Crystal  Symmetry  Case  Functional  Remark  Result
SrGd2O4  Fd-3m  neutral O vacancy, 28-atom cell  r2SCAN  -  net spin magnetic moment per cell 56 Bohr magnetons; largest on-site spin moment 6.921 Bohr magnetons
NbVF6  Fm-3m  Mo substituting for Nb, 1 in 4  r²SCAN+rVV10  not the ground state  electronic density of states near the Fermi level (within about 0.4 eV) 0.430 states/eV per atom; spin polarisation near the Fermi level 99.99 %; net spin magnetic moment per cell 17 Bohr magnetons; largest on-site spin moment 2.134 Bohr magnetons